With LDA, we obtain for Ge2MgO3 [C2/m] a conduction-band effective mass of 0.77 m0.
Calculations on BaMgO2 [P4/nmm] with r2SCAN yield a conduction-band effective mass of 0.52 m0.
Calculations on magnesium tungsten oxide [C2/c] with rev-vdW-DF2 yield a conduction-band effective mass of 2.38 m0.
Calculations on GeBiSbTe4 [C2/m] with r2SCAN+rVV10 yield a conduction-band effective mass of 0.11 m0.
Calculations on ordered BeSn0.5Ge0.5P2 [I-4] with HSE06 yield a conduction-band effective mass of 0.35 m0.
Calculations on ordered CdSe0.6Te0.4 [Imm2] with r2SCAN yield a conduction-band effective mass of 0.09 m0.
With r2SCAN+rVV10, we obtain for a free-standing 2D crystal of ordered GaTe0.5Se0.5 [C2/m] (thickness of 2 layers) a conduction-band effective mass of 0.25 m0.
With r2SCAN+D3(BJ)-ATM, we obtain for HNa2PZn [P21/m] a conduction-band effective mass of 0.55 m0.
With r2SCAN+D3(BJ), we obtain for ordered In0.75Ga0.25Se0.75S0.25 [Pm] a conduction-band effective mass of 0.14 m0.
Calculations on HgS2Sn [R-3m] with r2SCAN yield a conduction-band effective mass of 0.27 m0.
With PBEsol, we obtain for In4Ga2ScAlO12 [P1] (remark: doubtful: it relaxed to a cell whose proportions differ from the given one's by over 8%) a conduction-band effective mass of 0.24 m0.
With mBJ, we obtain for O8Pb5Sn [P-1] a conduction-band effective mass of 1.04 m0.
Calculations on ordered Mg0.5Zn0.5SiO3 [C2/c] with r2SCAN+rVV10 yield a conduction-band effective mass of 0.47 m0.
Calculations on SSeSn [C2/c] with r2SCAN+rVV10 (remark: doubtful) yield a conduction-band effective mass of 0.41 m0.
With rVV10, we obtain for a free-standing 2D crystal of Br6Ge2Pb [C2/m] (1 monolayer) a conduction-band effective mass of 0.30 m0.
Calculations on ordered AlP0.5As0.5 [I-42d] with HISS (remark: doubtful) yield a conduction-band effective mass of 0.31 m0.
Calculations on a free-standing 2D crystal of Bi2OS2 [C2/m] (1 monolayer) with rVV10 yield a conduction-band effective mass of 0.65 m0.
With PBEsol, we obtain for Ti4Fe2PdPtSb4 [I-4] (remark: doubtful) a conduction-band effective mass of 0.67 m0.
Calculations on CaO6SnTe [P312] with PBEsol yield a conduction-band effective mass of 0.41 m0.
With PBEsol, we obtain for Ge3NiPt2Ti3 [Imm2] (remark: doubtful) a conduction-band effective mass of 1.46 m0.
Calculations on BaO4SnSr [Cmcm] with r2SCAN-L yield a conduction-band effective mass of 0.38 m0.
Calculations on Ba3In2O4S2 [I4/mmm] with PBEsol yield a conduction-band effective mass of 0.17 m0.
With rVV10, we obtain for Ac2Br2Si [P-3m1] a conduction-band effective mass of 0.30 m0.
With HISS, we obtain for NiPt2Si3Ti3 [Imm2] a conduction-band effective mass of 1.14 m0.
Calculations on Al2AsN [Cm] with SG4 yield a conduction-band effective mass of 0.19 m0.
With rMS-RPBEl, we obtain for CdLi2SiTe4 [I-42m] a conduction-band effective mass of 0.18 m0.
With rev-vdW-DF2, we obtain for AlNaSe2 [I-42d] a conduction-band effective mass of 0.22 m0.
Calculations on Ga2InN6Sc3 [P1] with r2SCAN yield a conduction-band effective mass of 0.35 m0.
With HISS, we obtain for BrCaI2Rb [P21/m] a conduction-band effective mass of 0.35 m0.
Calculations on a sheet of HfSSe with r2SCAN yield a conduction-band effective mass of 0.69 m0.
With rVV10, we obtain for PtS8Se2Sn4 [Cm] a conduction-band effective mass of 0.59 m0.
With LAK, we obtain for Al6P2As3Sb [Pmm2] (remark: doubtful) a conduction-band effective mass of 0.34 m0.